Computed values

1. trigonal cobalt germanide (CoGe₂) (P-3m1), (10-10) surface, 13.1 Å film: GGA-PBE surface energy per unit area 0.58 J/m²
2. beta-Li₅AlO₄, (010) surface, 12.8 Å film: WC (remark: doubtful: it includes the strain energy of another functional's geometry) surface energy per unit area 1.04 J/m²
3. orthorhombic iron aluminum fluoride (FeAlF₅) (Immm), (100) surface, 7.2 Å film: SevenNet-0 (machine-learned potential) surface energy per unit area 0.53 J/m²
4. tetragonal ordered Ge₀.₅Si₀.₅O₂ (P-42₁m), (001) surface, 16.7 Å film: CHGNet 0.3.0+D3(BJ) (machine-learned potential) surface energy per unit area 2.14 J/m²
5. orthorhombic W₃Ge₂Si₄ (Fmm2), (010) surface, 20.6 Å film: LDA (remark: doubtful: it includes the strain energy of another functional's geometry) surface energy per unit area 2.26 J/m²
6. hexagonal mercury sulfide (HgS) (P6₃mc), (10-10) surface, 11.0 Å film: PET-OMAD-S (machine-learned potential) surface energy per unit area 0.24 J/m²
7. rock-salt TiN, (110) surface, 8.9 Å film: LDA (remark: doubtful: it includes the strain energy of another functional's geometry) surface energy per unit area 3.18 J/m²
8. trigonal indium aluminum arsenide (In₂AlAs₃) (P3m1), (11-20) surface, 4.3 Å film: SevenNet-l3i5 (machine-learned potential) surface energy per unit area 0.41 J/m²
9. orthorhombic WP₂, (010) surface, 11.1 Å film: PET-OMat-S (machine-learned potential) surface energy per unit area 1.24 J/m²
10. CO2 (P3221), (0001) surface, 4.6 Å film: GGA-PBEsol surface energy per unit area -0.73 J/m²
11. rhombohedral Bi (R-3m), (0001) surface, 11.6 Å film: r²SCAN surface energy per unit area 0.17 J/m²; vs expt.: Bi (phase not stated): mean surface energy = 0.5 J/m² (513 K)
12. hexagonal ScSn₃ intermetallic (P6₃/mmc), (0001) surface, 11.3 Å film: r²SCAN+SOC (remark: doubtful: it includes the strain energy of another functional's geometry) surface energy per unit area 0.40 J/m²
13. hexagonal ordered Ta₀.₅Nb₀.₅C (P-6m2), (11-20) surface, 7.4 Å film: PET-OMAD-S (machine-learned potential) surface energy per unit area 2.30 J/m²
14. tetragonal CoAuPb₄ intermetallic (I422), (100) surface, 10.3 Å film: SevenNet-l3i5 (machine-learned potential) surface energy per unit area 0.15 J/m²
15. tetragonal ruthenium nickel silicide (RuNiSi₄) (P4/mmm), (101) surface, 12.7 Å film: PET-OMat-S (machine-learned potential) (remark: doubtful: the cells may differ in a second way, such as a distortion that only some of them made, so their differences needn't come from the stated change) surface energy per unit area 1.03 J/m²
16. orthorhombic Ti₂CuAl intermetallic (Pmmm), (110) surface, 4.6 Å film: WC (remark: doubtful: it includes the strain energy of another functional's geometry) surface energy per unit area 1.88 J/m²